First-principles data

PBEsol+D3 run on KNaBeGeCl6 in R3 (remark: doubtful: it includes the strain energy of another functional's geometry) finished: enthalpy of mixing ΔH_mix from the R3 end members K2BeGeCl6 and Na2BeGeCl6 = 8.669 meV atom⁻¹